Calculated properties

crystal & symmetry & system & method & remark & result \\
\hline
tetragonal intermetallic Sc$_4$ZrZn & P4/mmm & (110) surface, 6.8 Å film & vdW-DF-C09 & - & density of states within about 0.2 eV of the Fermi energy 1.888 states/eV per atom \\
cubic intermetallic TiVRuSn & F$\bar{4}$3m & (110) surface, 4.4 Å film & PBEsol+SOC & doubtful: it includes the strain energy of another functional's geometry & surface energy γ 1.9 J m⁻² \\
Rh3Cu & R-3m & (11-20) surface, 4.0 Å film & LDA & doubtful: it includes the strain energy of another functional's geometry & surface energy γ 3.0 J m⁻² \\
rhombohedral intermetallic SrPtAl$_2$ & R$\bar{3}$m & (11$\bar{2}$0) surface, 10.8 Å film & GGA-PBEsol & - & surface energy γ 1.2 J m⁻² \\
triclinic ordered Cd$_{0.25}$Zn$_{0.75}$Te & P1 & mercury atom occupying a cadmium lattice site (Hg$_{Cd}$), 1 in 4 & GW (G0W0@r2SCAN) & - & calculated width of the largest electronic gap close to E$_F$ 1.855 eV; calculated E$_{LUMO}$ − E$_{HOMO}$ 1.855 eV \\
orthorhombic CuAl$_2$AsSe$_2$ & F222 & - & optB88-vdW & - & electron effective mass 0.14 m₀ \\
tetragonal barium lanthanum iron sulfide (BaLa$_2$FeS$_5$) & I4/mcm & neutral iron vacancy (V$_{Fe}$), 36-atom cell & GGA-PBEsol & doubtful: it relaxed to a cell whose proportions differ from the given one's by over 8% & net spin magnetization integrated over the cell 14 Bohr magnetons; maximum local spin moment 3.253 Bohr magnetons \\
orthorhombic intermetallic TiTaNb$_6$ & Amm2 & neutral tantalum vacancy (V$_{Ta}$), 32-atom cell & r²SCAN & doubtful: a label or description may not fit the structure that was computed & mean outward NN displacement Δr around the defect -0.051 Å \\
cubic intermetallic HfTaAl$_4$ & F$\bar{4}$3m & neutral hafnium vacancy (V$_{Hf}$), 48-atom cell, from the pure elements & GGA-PBEsol & - & formation energy 2.8 eV \\
monoclinic lithium scandium manganese selenide (Li$_2$ScMnSe$_4$) & P2/m & neutral scandium vacancy (V$_{Sc}$), 32-atom cell & HSE12s & - & net spin magnetization integrated over the cell 13 Bohr magnetons; maximum local spin moment 4.298 Bohr magnetons \\
zirconium tin selenide (ZrSn$_2$Se$_6$) & - & neutral zirconium on the tin site (Zr$_{Sn}$) in a sheet, 36-atom cell, from the pure elements & HSE & - & formation energy -3.7 eV \\
monoclinic In$_4$NAs$_3$ & P2$_1$ & - & HSE & - & calculated E$_{LUMO}$ − E$_{HOMO}$ 0.068 eV \\
PdN2O6 & - & sheet & SCAN & - & ionization potential (IP) 7.3 eV \\
orthorhombic calcium nickel indium antimonide (Ca$_2$Ni$_4$InSb$_3$) & C222 & - & r2SCAN-L & - & density of states within about 0.4 eV of the Fermi energy 0.558 states/eV per atom \\
Zn3SeTe2 & Cc & - & PET-OMat-S (machine-learned potential) & - & atomic volume 27 Å^3/atom \\
rhombohedral titanium carbide (Ti$_8$C$_5$) & R$\bar{3}$m & germanium atom occupying a carbon lattice site (Ge$_{C}$) (site 3 of 3), 1 in 10 & optB86b-vdW & doubtful: it includes the strain energy of another functional's geometry & substitution energy 4.1 eV \\